Formula	Symmetry	System	Theory	Result
cubic Cu2PdY	No. 225	-	r²SCAN	D_calc 8.142 g/cc; avg. NN distance rNN 2.774 Å; a-axis lattice constant 6.407 Å; mean bond length at the Pd site for 8-fold coordination 2.774 Å; mean bond length at the Y site for 8-fold coordination 2.774 Å
tetragonal AgCuZr	No. 107	-	r²SCAN	D_calc 8.514 g/cc; avg. NN distance rNN 2.756 Å; a-axis lattice constant 3.398 Å; lattice constant c 8.871 Å; average distance from the Cu site to its 10 nearest neighbors 2.832 Å
cubic Ga2Pd	No. 225	-	r²SCAN	D_calc 7.874 g/cc; avg. NN distance rNN 2.563 Å; a-axis lattice constant 5.919 Å; average distance from the Ga site to its 4 nearest neighbors 2.563 Å
cubic AlIrTiMg	No. 216	(001) biaxial strain, ε = +0.8%	r²SCAN	D_calc 8.016 g/cc; avg. NN distance rNN 2.697 Å; shortest Al nearest-neighbour distance 2.697 Å; maximum distance from Al to its first-shell neighbors 2.697 Å; strain component in the direction normal to (001) -0.956 %